First-principles data

Formula; Space group; Theory; Average Bader volume per Ta atom [Å³]; Average Bader volume per V atom [Å³]; Average Bader volume per Co atom [Å³]; Average Bader volume per Pt atom [Å³]
TaVCoPt; Pmmm, No. 47; DFT-r2SCAN; 13.8; 10.1; 12.8; 20.1